Calculations on gaseous HfCpBr2 (name: dibromo(cyclopentadienyl)hafnium) with G0W0@ωB97X-D3(BJ)//ωB97X-D3(BJ) (remark: not checked against measurements) yield a binding energy of occupied level 1 (counted from the highest, with levels of like energy grouped) of 6.7 eV, a binding energy of occupied level 2 (counted from the highest, with levels of like energy grouped) of 9.6 eV, a binding energy of occupied level 3 (counted from the highest, with levels of like energy grouped) of 10.0 eV, a binding energy of occupied level 4 (counted from the highest, with levels of like energy grouped) of 10.7 eV, a binding energy of occupied level 5 (counted from the highest, with levels of like energy grouped) of 10.7 eV and a binding energy of occupied level 6 (counted from the highest, with levels of like energy grouped) of 11.0 eV.